When MgGa2SnN4 in No. 42 is calculated with MS1, the median optical excitation energy is 6.898 eV.

We ran r²SCAN on Bi2TeO6 in No. 41 and found that its median optical excitation energy is 7.386 eV.

We ran HSE06+BSE on zinc-blende MgSe in F-43m (+3% biaxial strain in the (001) plane, other dimensions held) and found that its median optical excitation energy is 5.071 eV.

We ran HSE06+BSE on InNbP2O8 in No. 12 (at 6 gigapascals) and found that its median optical excitation energy is 5.835 eV.

When tetragonal Bi4Ti3O12 (at 7.5 gigapascals) is calculated with LAK, the median optical excitation energy is 6.449 eV.

We ran GGA-PBEsol on Mg2HgZnS4 in Cm and found that its median optical excitation energy is 5.785 eV.

When AuTlI4 in No. 12 is calculated with TASK, the median optical excitation energy is 3.643 eV.

We ran r²SCAN on BeNa2GeS4 in No. 82 and found that its median optical excitation energy is 6.907 eV.

When rhombohedral S (under biaxial strain of -0.75% in the (11-20) plane) is calculated with r²SCAN+D3(BJ), the median optical excitation energy is 5.953 eV, the strain energy is 0.346 meV per atom and the average in-plane stress (tensile positive) is -0.218 GPa.

When LiAgCrO4 in No. 82 is calculated with GGA-PBEsol, the median optical excitation energy is 4.159 eV.

We ran r²SCAN+D3(BJ) on GeF4 in No. 217 (at 2 gigapascals) and found that its median optical excitation energy is 14.28 eV.

We ran rSCAN on Ba2OTe in P4/nmm (-1% biaxial strain in the (001) plane) and found that its median optical excitation energy is 5.861 eV.

When AuS2Cl in No. 20 (uniaxial [100] strain of -0.5%) is calculated with rev-vdW-DF2, the median optical excitation energy is 2.188 eV, the strain energy is 0.223 meV per atom and the uniaxial stress σ (positive in tension) is -0.502 GPa.

When SrZrTeO6 in No. 149 (at 9 gigapascals) is calculated with r²SCAN, the median optical excitation energy is 10.11 eV.

When Li2TaBiO6 in No. 146 (+3% [0001]/[11-20] shear strain) is calculated with GGA-PBEsol, the median optical excitation energy is 5.465 eV, the strain energy is 2.943 meV per atom and the shearing stress is 2.833 GPa.

When LaCuSe2 in P63/mmc is calculated with TASK, the median optical excitation energy is 6.566 eV.

We ran GGA-PBEsol on BaTi2SnO6 in P4/mmm and found that its median optical excitation energy is 5.040 eV.

When CdAlF5 in No. 71 (constrained to the CuAlF5 lattice) is calculated with GGA-PBEsol, the median optical excitation energy is 15.74 eV.

When AlBiO3 in No. 12 (under biaxial strain of +2% in the (001) plane) is calculated with TASK, the median optical excitation energy is 8.091 eV.

We ran r²SCAN on In2Si2O7 in No. 12 (at 10 gigapascals) and found that its median optical excitation energy is 12.11 eV.

We ran TASK on MgGa2GeO6 in R-3 and found that its median optical excitation energy is 12.94 eV.

When SrPbZn2O2S2 in No. 156 (+2.4% strain along the [11-20] axis, no transverse cell relaxation) is calculated with rev-vdW-DF2, the median optical excitation energy is 5.343 eV, the strain energy is 3.535 meV per atom and the uniaxial stress σ (positive in tension) is 2.550 GPa.

We ran r²SCAN on K2SiBr6 in No. 87 and found that its median optical excitation energy is 8.523 eV.

When Ca4TeSF4 in Cmmm is calculated with r²SCAN, the median optical excitation energy is 6.346 eV.